Calculations on Sr3As2S [P-62m, No. 189] with DFT (PBE) yield a V/N of 30.6 Å³ per atom.